r2SCAN run on Sc6AlGaN2 in Fm-3m finished: density = 3.880 g/cm³, mean distance to the nearest neighbour = 2.375 Å, lattice constant a = 8.773 Å, mean distance from Ga to its 12 nearest neighbours = 3.102 Å, mean distance from Al to its 12 nearest neighbours = 3.102 Å
WC run on CsBrF₂ in Pnnm, biaxially strained by +0.5% in the (010) plane finished: calculated band gap = 3.44 eV
PBEsol run on Zn₂Zr₃La₂ in R3m finished: density of states within about 0.2 eV of the Fermi level = 0.793 states/eV per atom, shear modulus (Hill average) = 30.18 GPa, Young's modulus (Hill average) = 78.62 GPa, elastic constant C11 = 128.1 GPa, elastic constant C12 = 57.77 GPa, elastic constant C13 = 33.21 GPa
PBEsol run on AlGaN₂ in P4/mmm, -1.5% [100] uniaxial strain (remark: without LO-TO splitting) finished: top optical phonon = 633 cm-1
HSE06 run on Nb₂TiSi₂C₅ in R3m finished: energy of formation = 0.00 eV/atom
LDA run on Bi₂S₂Se in Immm finished: bulk modulus = 41 GPa
MACE-MPA-0 (machine-learned potential) run on InSc₂Ag in Pmmm finished: lowest optical phonon at the zone centre (negative if imaginary) = 84.58 cm⁻¹
TM run on ZnAuAgCl₄ in I4̄ (remark: doubtful: it relaxed to a cell whose proportions differ from the given one's by over 8%) finished: calculated band gap = 1.42 eV
vdW-DF2 run on SnHfSe₄ in P1̄ finished: density of states within about 0.4 eV of the Fermi level = 0.470 states/eV per atom
PET-OMat-S+D3(BJ) (machine-learned potential) run on CaLi₄As₂ in R3̄m (remark: without LO-TO splitting) finished: top optical phonon = 476 cm-1
r2SCAN run on NbB₂ in P6₃/mmc finished: density of states within about 0.4 eV of the Fermi level = 0.119 states/eV per atom
vdW-DF3-opt1 run on NbHf₂CN₂ in I4mm finished: calculated band gap = 0.00 eV